[rev-vdW-DF2] gaseous Ti(C14H24N)(C7H7) (C14H24N has SMILES Cc1c(C(C)(C)C)[n-]c(C(C)(C)C)c1C, C7H7 has SMILES C1=CC=C[CH-]C=C1), from the crystal with space group P212121, 4 formula units per primitive cell, hypothetical packing copied from the Zr analogue: dipole moment magnitude = 2.75 D, d_avg(Ti–N) = 2.189 Å, d_avg(Ti–C) = 2.263 Å
[PBE0-D3(BJ)] gaseous [Bi(OH)3]2: total dipole moment = 4.28 D, HOMO level = -7.65 eV, calculated E_gap (HOMO-LUMO) = 6.53 eV, zero-point energy (ZPE) = 214.0 kJ mol⁻¹, S°(298 K) = 504 J/(mol K), calculated harmonic wavenumber of the strongest IR absorption band = 3596 1/cm
[ωB97M-V without VV10//ωB97X-D3(BJ)] gaseous TiF4(NHMe2), name: (dimethylamine)tetrafluorotitanium: permanent electric dipole moment = 5.42 D
[scalar-relativistic r²SCAN] Se–Xe pair (neutral atoms, isolated), lowest state found, a positive value means Xe is the positive end of the dipole: electric dipole moment μ(r = 2.2 Å) = 3.44 D, electric dipole moment μ(r = 2.4 Å) = 3.57 D, electric dipole moment μ(r = 2.6 Å) = 3.52 D, electric dipole moment μ(r = 2.8 Å) = 1.61 D, electric dipole moment μ(r = 3 Å) = 1.29 D, electric dipole moment μ(r = 3.25 Å) = 0.91 D
[scalar-relativistic r²SCAN] S–Br pair (neutral atoms, isolated), lowest state found, a positive value means Br is the positive end of the dipole: electric dipole moment μ(r = 1.8 Å) = 1.05 D, electric dipole moment μ(r = 2 Å) = 0.75 D
[PBE0-D3(BJ)] gaseous InCl3(PH3): total dipole moment = 5.82 D, HOMO level = -8.77 eV, calculated E_gap (HOMO-LUMO) = 6.83 eV, zero-point energy (ZPE) = 78.2 kJ mol⁻¹, S°(298 K) = 416 J/(mol K), calculated harmonic wavenumber of the strongest IR absorption band = 372 1/cm
[ωB97M-V without VV10//ωB97X-D3(BJ)] gaseous Y(EtCp)2, name: bis(ethylcyclopentadienyl)yttrium: permanent electric dipole moment = 0.51 D
[ωB97M-V without VV10//ωB97X-D3(BJ)] gaseous SiFCl3, name: trichlorofluorosilane: permanent electric dipole moment = 0.56 D, static electronic polarizability (αxx + αyy + αzz)/3 = 9.38 Å^3
[scalar-relativistic r²SCAN] Ru–Hg pair (neutral atoms, isolated), lowest state found, a positive value means Hg is the positive end of the dipole: electric dipole moment μ(r = 0.4 Å) = 0.27 D, electric dipole moment μ(r = 0.45 Å) = -2.03 D, electric dipole moment μ(r = 0.5 Å) = -5.12 D, electric dipole moment μ(r = 0.6 Å) = -5.49 D, electric dipole moment μ(r = 0.7 Å) = -4.44 D, electric dipole moment μ(r = 0.8 Å) = -4.25 D
[ωB97X-D3(BJ)] gaseous Mo(NHSiH2NHSiH2Cl)Cl4: magnitude of the dipole moment = 2.38 D
[scalar-relativistic r²SCAN] Ca–La pair (neutral atoms, isolated), lowest state found, a positive value means La is the positive end of the dipole: electric dipole moment μ(r = 0.6 Å) = -1.36 D, electric dipole moment μ(r = 0.7 Å) = -1.75 D, electric dipole moment μ(r = 0.8 Å) = 0.43 D, electric dipole moment μ(r = 0.9 Å) = 2.13 D, electric dipole moment μ(r = 1 Å) = 2.92 D, electric dipole moment μ(r = 1.1 Å) = 2.92 D
[PBE0-D3(BJ)] gaseous Zr(SiMe3)(NMe2)3: total dipole moment = 2.85 D, HOMO level = -5.48 eV, calculated E_gap (HOMO-LUMO) = 5.11 eV, zero-point energy (ZPE) = 932.0 kJ mol⁻¹, S°(298 K) = 676 J/(mol K), calculated harmonic wavenumber of the strongest IR absorption band = 2974 1/cm
[ωB97M-V without VV10//ωB97X-D3(BJ)] gaseous VO(OH)3, name: trihydroxooxovanadium: permanent electric dipole moment = 1.70 D
[PBE0-D3(BJ)] gaseous Pt(mmp)2, mmp: 1-methoxy-2-methyl-2-propoxo: total dipole moment = 0.01 D, HOMO level = -4.92 eV, calculated E_gap (HOMO-LUMO) = 4.65 eV, zero-point energy (ZPE) = 839.9 kJ mol⁻¹, S°(298 K) = 564 J/(mol K), calculated harmonic wavenumber of the strongest IR absorption band = 986 1/cm
[scalar-relativistic r²SCAN] Mo–Pb pair (neutral atoms, isolated), lowest state found, a positive value means Pb is the positive end of the dipole: electric dipole moment μ(r = 1.5 Å) = -1.43 D, electric dipole moment μ(r = 1.6 Å) = -0.43 D, electric dipole moment μ(r = 1.8 Å) = -0.86 D, electric dipole moment μ(r = 2 Å) = -1.20 D, electric dipole moment μ(r = 2.2 Å) = -1.47 D, electric dipole moment μ(r = 2.4 Å) = -1.70 D
[scalar-relativistic r²SCAN] Se–Sb pair (neutral atoms, isolated), lowest state found, a positive value means Sb is the positive end of the dipole: electric dipole moment μ(r = 2.2 Å) = 1.35 D
[scalar-relativistic r²SCAN] an isolated pair of neutral Ar and Rb atoms, lowest electronic state found, positive if the Rb end is positive: electric dipole moment μ(r = 1.8 Å) = 0.03 D, electric dipole moment μ(r = 2 Å) = -0.41 D, electric dipole moment μ(r = 2.2 Å) = -0.99 D, electric dipole moment μ(r = 2.4 Å) = -1.46 D, electric dipole moment μ(r = 2.6 Å) = -1.75 D, electric dipole moment μ(r = 2.8 Å) = -1.87 D
[PBE0-D3(BJ)] gaseous ScCl2(NHMe): total dipole moment = 3.06 D, HOMO level = -7.40 eV, calculated E_gap (HOMO-LUMO) = 5.12 eV, zero-point energy (ZPE) = 146.6 kJ mol⁻¹, S°(298 K) = 380 J/(mol K), calculated harmonic wavenumber of the strongest IR absorption band = 471 1/cm
[ωB97M-V without VV10//ωB97X-D3(BJ)] gaseous MoF5(SH), name: pentafluoro(sulfanyl)molybdenum: permanent electric dipole moment = 2.25 D
[ωB97X-D3(BJ)] gaseous SiH2ClN(C(CH3)(NCH3))(CH3): magnitude of the dipole moment = 6.37 D
[ωB97M-V without VV10//ωB97X-D3(BJ)] gaseous RhOCl2, name: dichlorooxorhodium: permanent electric dipole moment = 0.70 D
[ωB97M-V without VV10//ωB97X-D3(BJ)] gaseous WO2(OH), name: hydroxodioxotungsten: permanent electric dipole moment = 3.97 D
[ωB97M-V without VV10//ωB97X-D3(BJ)] gaseous GeCl2(NH3), name: amminedichlorogermanium: permanent electric dipole moment = 5.49 D
[scalar-relativistic r²SCAN] an isolated pair of neutral H and Pb atoms, lowest electronic state found, positive if the Pb end is positive: electric dipole moment μ(r = 0.3 Å) = -0.02 D, electric dipole moment μ(r = 0.35 Å) = -0.02 D, electric dipole moment μ(r = 0.4 Å) = -0.01 D, electric dipole moment μ(r = 0.45 Å) = -0.02 D, electric dipole moment μ(r = 0.5 Å) = -0.05 D, electric dipole moment μ(r = 0.6 Å) = -0.18 D
[PBE0-D3(BJ)] gaseous GaH3(PMe3): total dipole moment = 5.77 D, HOMO level = -7.38 eV, calculated E_gap (HOMO-LUMO) = 6.89 eV, zero-point energy (ZPE) = 352.6 kJ mol⁻¹, S°(298 K) = 399 J/(mol K), calculated harmonic wavenumber of the strongest IR absorption band = 1902 1/cm
[ωB97M-V without VV10//ωB97X-D3(BJ)] gaseous SiFCl2I, name: dichlorofluoroiodosilane: permanent electric dipole moment = 0.82 D
[PBE0-D3(BJ)] gaseous Y(tBu)Cl2: total dipole moment = 3.23 D, HOMO level = -6.22 eV, calculated E_gap (HOMO-LUMO) = 4.23 eV, zero-point energy (ZPE) = 315.8 kJ mol⁻¹, S°(298 K) = 446 J/(mol K), calculated harmonic wavenumber of the strongest IR absorption band = 2968 1/cm
[ωB97M-V without VV10//ωB97X-D3(BJ)] gaseous GaMe(nBu), name: butyl(methyl)gallium: permanent electric dipole moment = 0.94 D
[ωB97M-V without VV10//ωB97X-D3(BJ)] gaseous SiF2(OH), name: difluoro(hydroxo)silicon: permanent electric dipole moment = 2.39 D
[ωB97M-V without VV10//ωB97X-D3(BJ)] gaseous HfCpCl2, name: dichloro(cyclopentadienyl)hafnium: permanent electric dipole moment = 3.52 D
[PBE0-D3(BJ)] gaseous GaBr3(CO): total dipole moment = 2.52 D, HOMO level = -8.39 eV, calculated E_gap (HOMO-LUMO) = 5.95 eV, zero-point energy (ZPE) = 25.3 kJ mol⁻¹, S°(298 K) = 422 J/(mol K), calculated harmonic wavenumber of the strongest IR absorption band = 2291 1/cm
[ωB97M-V without VV10//ωB97X-D3(BJ)] gaseous BrF3, name: bromine trifluoride: permanent electric dipole moment = 1.41 D